First-principles data

Q: What does r²SCAN on HSE06 geometries give for a pair made of Sn substituting for Ga and Li substituting for Ga (Sn_Ga–Li_Ga) in wurtzite GaN [P6₃mc] (charge 0, spin 1/2, about C1 symmetry, nucleus: Ga with 4 N at 1.93 to 1.95 Å, 1.94 Å from the atom with the most spin)?
A: The ⁶⁹Ga quadrupole coupling constant is 10.8 MHz and the ∫(ρ↑ − ρ↓) dV over the atom's Voronoi cell is -0.006 electrons.

Q: What does DD-PBE0 on HSE06 geometries give for a pair made of the H interstitial and Ti substituting for Ga (Hᵢ–Ti_Ga) in beta-Ga₂O₃ (charge +1, spin 1/2, on the Ga site with 6 O at a mean 2.00 Å, about C1 symmetry, nucleus: Ga with 4 O at 1.83 to 1.87 Å, 3.42 Å from the atom with the most spin)?
A: The ⁶⁹Ga quadrupole coupling constant is 16.3 MHz and the ∫(ρ↑ − ρ↓) dV over the atom's Voronoi cell is 0.001 electrons.